Calculated properties

Q: What does mBJ give for ordered Al0.5Ga0.5S [Cm] (on the lattice of AlGaSe2)?
A: The hole mass (harmonic mean over directions) is 1.308 m_e.

Task: estimate the DFT (LDA) result for CsRbZnFeH6 [P3m1] (remark: doubtful).
Answer: hole mass (harmonic mean over directions) 7.524 m_e